formula  space group  case  theory  remark  result
Mo₃S₂Se₄  -  neutral vacancy on the S sublattice (site 1 of 2) in a sheet, cell size N_atoms = 27  hybrid DFT (HSE06)  -  distance between the outermost atomic planes 3.393 Å; mean outward displacement of first-shell atoms from the defect site -0.015 Å; maximum change in position of a host atom 0.069 Å
Bi₂S₂Se  -  neutral vacancy on the Se sublattice in a sheet, cell size N_atoms = 35  DFT (r2SCAN)  -  distance between the outermost atomic planes 6.761 Å; mean outward displacement of first-shell atoms from the defect site -0.106 Å; maximum change in position of a host atom 0.134 Å
Mg₂MnI₆  -  neutral vacancy on the Mg sublattice in a sheet, cell size N_atoms = 36  DFT (r2SCAN)  -  distance between the outermost atomic planes 3.398 Å; mean outward displacement of first-shell atoms from the defect site 0.063 Å; maximum change in position of a host atom 0.154 Å
VTaCSe₂  -  substitutional Br impurity at the Se site (next to 3 Ta) in a sheet, 25% Br doping  DFT (r2SCAN)  -  distance between the outermost atomic planes 5.712 Å; average of the 3 shortest interatomic distances from the doping site 2.715 Å; relative variation of the area per atom 2.379 %
Cu₂Sb₂Se₅  -  neutral vacancy on the Sb sublattice in a sheet, cell size N_atoms = 36  DFT (r2SCAN)  -  distance between the outermost atomic planes 6.456 Å; mean outward displacement of first-shell atoms from the defect site -0.780 Å; maximum change in position of a host atom 2.717 Å
YHSe2  -  neutral Y vacancy in a sheet, 32-atom cell  DFT (r2SCAN)  -  distance between the outermost atomic planes 7.078 Å; mean outward displacement of first-shell atoms from the defect site -0.401 Å; maximum change in position of a host atom 1.236 Å
Li2TeI6  -  neutral Te vacancy in a sheet, 63-atom cell  DFT (PBEsol)  -  distance between the outermost atomic planes 3.497 Å; mean outward displacement of first-shell atoms from the defect site -0.339 Å; maximum change in position of a host atom 0.586 Å
Hf₃Se₂  -  neutral vacancy on the Hf sublattice (8-fold site) in a sheet, cell size N_atoms = 20  DFT (r2SCAN)  -  distance between the outermost atomic planes 5.584 Å; mean outward displacement of first-shell atoms from the defect site -0.102 Å; maximum change in position of a host atom 0.186 Å
ZrSeHI  R3m  sheet, 2 layers  r2SCAN+D3(BJ)  -  distance between the outermost atomic planes 11.01 Å; average interlayer spacing 7.188 Å
CuBiSeTe  -  neutral Se antisite on the Cu site in a sheet, cell size N_atoms = 32  DFT (r2SCAN)  -  distance between the outermost atomic planes 11.23 Å; mean outward displacement of first-shell atoms from the defect site 0.159 Å; maximum change in position of a host atom 0.361 Å
Pt₃TeS₄Se  -  neutral Te antisite on the Se site in a sheet, cell size N_atoms = 36  hybrid DFT (HSE06)  -  distance between the outermost atomic planes 2.784 Å; mean outward displacement of first-shell atoms from the defect site 0.009 Å; maximum change in position of a host atom 0.049 Å
NbMo₄SSe₉  -  neutral Nb antisite on the Mo site (next to 6 Se) in a sheet, cell size N_atoms = 30  DFT (r2SCAN)  -  distance between the outermost atomic planes 3.411 Å; mean outward displacement of first-shell atoms from the defect site 0.045 Å; maximum change in position of a host atom 0.083 Å
Sn₃Se₃S  -  neutral Se antisite on the Sn site (next to 2 S and 2 Se) in a sheet, cell size N_atoms = 28  DFT (PBEsol)  -  distance between the outermost atomic planes 7.193 Å; mean outward displacement of first-shell atoms from the defect site 0.015 Å; maximum change in position of a host atom 0.627 Å
ZnBr2  -  neutral Br vacancy in a sheet, 36-atom cell  DFT (r2SCAN)  -  distance between the outermost atomic planes 3.281 Å; mean outward displacement of first-shell atoms from the defect site 1.213 Å; maximum change in position of a host atom 1.213 Å
Bi₂O₂BrI  -  neutral Bi antisite on the I site in a sheet, cell size N_atoms = 24  DFT (r2SCAN)  -  distance between the outermost atomic planes 6.335 Å; mean outward displacement of first-shell atoms from the defect site -0.007 Å; maximum change in position of a host atom 0.063 Å
As2Te3  -  neutral As vacancy in a sheet, 35-atom cell  DFT (r2SCAN)  doubtful: the cells may differ in a second way, such as a distortion that only some of them made, so their differences needn't come from the stated change  distance between the outermost atomic planes 7.105 Å; mean outward displacement of first-shell atoms from the defect site 0.073 Å; maximum change in position of a host atom 0.346 Å
MgPdF₄  -  (010)-cut slab, thickness ≈ 13 Å, indexed as {110} in the underlying tetragonal cell, H substituted for the outermost F  DFT (PBEsol)  -  distance between the outermost atomic planes 12.11 Å; nearest-neighbour distance from a substitution site to the rest of the slab 1.950 Å
ZrBrCl  -  neutral Br antisite on the Cl site in a sheet, cell size N_atoms = 36  DFT (PBEsol)  -  distance between the outermost atomic planes 3.948 Å; mean outward displacement of first-shell atoms from the defect site -0.006 Å; maximum change in position of a host atom 0.032 Å
FeF₂  -  (001)-cut slab, ≈10 Å thick, F → H substitution at the outermost F sites  DFT (PBEsol)  -  distance between the outermost atomic planes 8.053 Å; nearest-neighbour distance from a substitution site to the rest of the slab 1.771 Å
BiSF  -  substitutional O impurity at the S site in a sheet, 25% O doping  hybrid DFT (HSE06)  -  distance between the outermost atomic planes 2.616 Å; average of the 3 shortest interatomic distances from the doping site 2.272 Å; relative variation of the area per atom -3.091 %
SnPtSe₄  -  substitutional Al impurity at the Sn site in a sheet, 25% Al doping  DFT (r2SCAN)  -  distance between the outermost atomic planes 3.026 Å; average of the 6 shortest interatomic distances from the doping site 2.569 Å; relative variation of the area per atom -2.533 %
NbW₂Mo₂S₁₀  -  neutral vacancy on the S sublattice (next to 2 Mo and 1 W) in a sheet, cell size N_atoms = 30  DFT (PBEsol)  -  distance between the outermost atomic planes 3.243 Å; mean outward displacement of first-shell atoms from the defect site -0.005 Å; maximum change in position of a host atom 0.129 Å
CuI  -  neutral I-on-Cu antisite in a sheet, 36-atom cell  DFT (r2SCAN)  doubtful: a label or description may not fit the structure that was computed  distance between the outermost atomic planes 6.696 Å; mean outward displacement of first-shell atoms from the defect site 0.432 Å; maximum change in position of a host atom 2.787 Å
Sb₂S₃  -  neutral Sb antisite on the S site (2-fold site) in a sheet, cell size N_atoms = 30  DFT (r2SCAN)  -  distance between the outermost atomic planes 4.796 Å; mean outward displacement of first-shell atoms from the defect site -0.037 Å; maximum change in position of a host atom 0.153 Å
ZrTi₂Se₆  -  neutral vacancy on the Se sublattice (next to 1 Ti and 2 Zr) in a sheet, cell size N_atoms = 27  DFT (r2SCAN)  -  distance between the outermost atomic planes 3.224 Å; mean outward displacement of first-shell atoms from the defect site 0.312 Å; maximum change in position of a host atom 0.347 Å
Ta3CSe3  -  neutral Se-on-C antisite in a sheet, 28-atom cell  DFT (r2SCAN)  -  distance between the outermost atomic planes 6.153 Å; mean outward displacement of first-shell atoms from the defect site 0.297 Å; maximum change in position of a host atom 0.389 Å
CsBi₂F₇  -  (100)-cut slab, ~7 Å thick, indexed on the ordered crystal's axes, outermost F replaced by H  DFT (PBEsol)  -  distance between the outermost atomic planes 7.332 Å; nearest-neighbour distance from a substitution site to the rest of the slab 1.818 Å
SnO  -  substitutional N impurity at the O site in a sheet, 25% N doping  DFT (r2SCAN)  -  distance between the outermost atomic planes 2.201 Å; average of the 4 shortest interatomic distances from the doping site 2.187 Å; relative variation of the area per atom 4.010 %
Hf₂Ti₂Se₇Te  -  neutral vacancy on the Se sublattice (site 7 of 7) in a sheet, cell size N_atoms = 36  DFT (r2SCAN)  -  distance between the outermost atomic planes 3.519 Å; mean outward displacement of first-shell atoms from the defect site 0.419 Å; maximum change in position of a host atom 0.439 Å
TeAsCl  -  neutral vacancy on the Cl sublattice in a sheet, cell size N_atoms = 36  DFT (PBEsol)  -  distance between the outermost atomic planes 3.263 Å; mean outward displacement of first-shell atoms from the defect site -0.035 Å; maximum change in position of a host atom 0.150 Å
Si₂Te  -  neutral Si antisite on the Te site in a sheet, cell size N_atoms = 24  DFT (r2SCAN)  -  distance between the outermost atomic planes 7.238 Å; mean outward displacement of first-shell atoms from the defect site -0.125 Å; maximum change in position of a host atom 0.683 Å
SnPt₃S₈  -  neutral vacancy on the S sublattice (site 2 of 4) in a sheet, cell size N_atoms = 36  hybrid DFT (HSE06)  -  distance between the outermost atomic planes 2.793 Å; mean outward displacement of first-shell atoms from the defect site -0.015 Å; maximum change in position of a host atom 0.097 Å